DFT results

With harmonic transition-state theory on RPBE//rev-vdW-DF2, we obtain for CH₃CH₂OH* + O* -> CH₃CH₂O* + OH* on Ru (0001) a log10 of the forward rate constant in s⁻¹ at 200 °C, per site at unit coverages of 7.7, a log10 of the forward rate constant in s⁻¹ at 300 °C, per site at unit coverages of 8.5, a log10 of the forward rate constant in s⁻¹ at 400 °C, per site at unit coverages of 9.0 and a log10 of the backward rate constant in site⁻¹ s⁻¹ at 300 °C and unit coverages of 9.6.
With harmonic transition-state theory on optB88-vdW//rev-vdW-DF2, we obtain for the reaction NH3* → NH2* + H* on Mo(110) precovered with 10.7 F per nm² (1.12 nm² cell) (remark: the same calculation in rev-vdW-DF2 missed its lab check on clean surfaces' barriers; the layer has a lower arrangement that the search missed; the barrier may be too high, as the path starts above the reactants' lowest state) a base-10 logarithm of the forward reaction rate constant in s⁻¹ at 200 °C of 3.6, a base-10 logarithm of the forward reaction rate constant in s⁻¹ at 300 °C of 5.2, a base-10 logarithm of the forward reaction rate constant in s⁻¹ at 400 °C of 6.3 and a log10 of the backward rate constant in site⁻¹ s⁻¹ at 300 °C and unit coverages of 1.0.